DFT results

SnBr4 (No. 14) (sheared by +1.5% between the [010] and [001] axes) was studied in rev-vdW-DF2 (remark: doubtful), where its mh* (harmonic average over directions) equals 1.237 m_e.